Calculated properties

Q: What does WC give for Ca3Mn2CoRu3Sb6 (space group F222) (remark: doubtful)?
A: The density of states within about 0.4 eV of the Fermi level is 0.663 states/eV per atom, the spin polarisation near the Fermi level is -6.49 % and the largest spin moment on one atom is 2.917 μB.

Task: estimate the DFT (PBEsol) result for Zr3Pd2Ni2Bi2As2 (space group Pm).
Answer: density of states within about 0.4 eV of the Fermi level 0.424 states/eV per atom

Task: estimate the DFT (PBEsol) result for Hf4CN3 (space group C2/c) (+1.5% shear strain between [010] and [100]).
Answer: density of states within about 0.4 eV of the Fermi level 0.262 states/eV per atom, energy relative to the unstrained cell 1.489 meV/atom and shear stress 2.711 GPa

Q: What does r2SCAN meta-GGA give for ordered Ta0.25Nb0.75N (space group P21/m)?
A: The density of states within about 0.4 eV of the Fermi level is 0.312 states/eV per atom.

Q: What does DFT (PBEsol) give for V15Ta (space group Cmmm)?
A: The density of states within about 0.4 eV of the Fermi level is 1.598 states/eV per atom.

Task: estimate the DFT-LDA result for PbHf5C3Ge3 (space group P3m1).
Answer: density of states within about 0.4 eV of the Fermi level 0.542 states/eV per atom

Task: estimate the r2SCAN+D3(BJ) result for Mo2Re2S7Se (space group P3m1) (pressure: 0.5 GPa).
Answer: density of states within about 0.4 eV of the Fermi level 0.480 states/eV per atom

Q: What does r2SCAN+D3(BJ) give for WReS2Te2 (space group Cm) (pressure: 2 GPa)?
A: The density of states within about 0.4 eV of the Fermi level is 0.184 states/eV per atom.

Q: What does N12 give for Ti5Ge3O (space group P63/mcm)?
A: The density of states within about 0.4 eV of the Fermi level is 0.588 states/eV per atom.

Q: What does DFT (PBEsol) give for CaAuIn (space group Pnma) (pressure: 3 GPa)?
A: The density of states within about 0.4 eV of the Fermi level is 0.435 states/eV per atom.

Task: estimate the DFT (PBEsol) result for Ca4Au2O (space group P21/m).
Answer: density of states within about 0.4 eV of the Fermi level 0.442 states/eV per atom

Task: estimate the r2SCAN meta-GGA result for V4Co4Zn3Cu (space group I4mm) (lattice fixed to that of V4Ru4Zn3Cu) (remark: doubtful).
Answer: density of states within about 0.4 eV of the Fermi level 0.686 states/eV per atom, spin polarisation near the Fermi level -6.88 % and largest spin moment on one atom 1.335 μB

Task: estimate the DFT-LDA result for FeZn13 (space group C2/m) (+2.4% equibiaxial strain in (001)).
Answer: density of states within about 0.4 eV of the Fermi level 0.290 states/eV per atom

Task: estimate the DFT-LDA result for NbCu2CoAl2 (space group Pmma) (under uniaxial strain of -1% in the [010] direction).
Answer: density of states within about 0.4 eV of the Fermi level 0.538 states/eV per atom, energy relative to the unstrained cell 0.300 meV/atom and uniaxial stress, positive in tension -0.843 GPa

Q: What does optB88-vdW give for MnPbSb2O8 (space group Cmmm)?
A: The density of states within about 0.4 eV of the Fermi level is 0.175 states/eV per atom, the spin polarisation near the Fermi level is 15.52 % and the largest spin moment on one atom is 3.399 μB.

As measured, PdMn (CuAuI type, P4/mmm) has an ordered moment of 4.4 μB (for Mn, 298 K, neutron diffraction).
Q: What does HSE06 hybrid DFT give for PdMn (space group P4/mmm) (remark: doubtful: it relaxed to a cell whose proportions differ from the given one's by over 8%)?
A: The density of states within about 0.4 eV of the Fermi level is 0.242 states/eV per atom, the shear modulus (Hill average) is 53.45 GPa, the Young's modulus (Hill average) is 139.9 GPa, the largest spin moment on one atom is 4.515 μB, the Poisson's ratio (Hill average) is 0.308 and the longitudinal speed of sound in a polycrystal is 4.721 km/s.

Task: estimate the rev-vdW-DF2 result for ordered NiSe1.5S0.5 (space group C2/m).
Answer: density of states within about 0.4 eV of the Fermi level 0.502 states/eV per atom

Q: What does rVV10 give for manganese dihydride (space group I4/mmm) (pressure: 5 GPa) (remark: not the ground state)?
A: The density of states within about 0.4 eV of the Fermi level is 0.683 states/eV per atom, the largest spin moment on one atom is 1.951 μB, the magnetocrystalline anisotropy (positive for an easy axis) is -0.238 meV/atom, the magnetocrystalline anisotropy per volume (positive for an easy axis) is -6.493 MJ/m³ and the orbital moment of the most magnetic element is 0.018 μB.

Task: estimate the HSE06 hybrid DFT result for Sc2Ni2Ge3 (space group Cmcm) (-0.5% equibiaxial strain in (001)).
Answer: density of states within about 0.4 eV of the Fermi level 0.333 states/eV per atom

Q: What does DFT (PBEsol) give for Sr2Cu2BiSb (space group P-4m2)?
A: The density of states within about 0.4 eV of the Fermi level is 0.075 states/eV per atom, the shear modulus (Hill average) is 19.63 GPa, the Young's modulus (Hill average) is 52.10 GPa, the elastic constant C11 is 76.71 GPa, the elastic constant C12 is 53.17 GPa and the elastic constant C13 is 20.72 GPa.

Task: estimate the mTASK result for HfTa2Rh3Zn6 (space group Cmm2).
Answer: density of states within about 0.4 eV of the Fermi level 0.389 states/eV per atom

Q: What does HSE06 hybrid DFT give for dicobalt nitride (space group Pnnm)?
A: The density of states within about 0.4 eV of the Fermi level is 0.414 states/eV per atom.

Task: estimate the vdW-DF-cx result for niobium diselenide (space group P63/mmc) (+3% uniaxial deformation along [1-100], cell otherwise fixed).
Answer: density of states within about 0.4 eV of the Fermi level 0.650 states/eV per atom

Q: What does MS1 give for MoSeTe (space group Pm) (-1% equibiaxial strain in (001))?
A: The density of states within about 0.4 eV of the Fermi level is 0.264 states/eV per atom.